crystal & space group & case & theory & remark & density of states within about 0.4 eV of the Fermi level [states/eV per atom] \\
\hline
monoclinic V$_{3}$SnGe$_{5}$ & C2, no. 5 & - & BLYP & - & 0.568 \\
tetragonal Au$_{6}$In & P4/mmm, no. 123 & substitutional Mg on the In site (Mg$_\text{In}$), 1/4 substitution & MS0 & doubtful: the k-mesh, or the interpolation on it, may be too coarse & 0.309 \\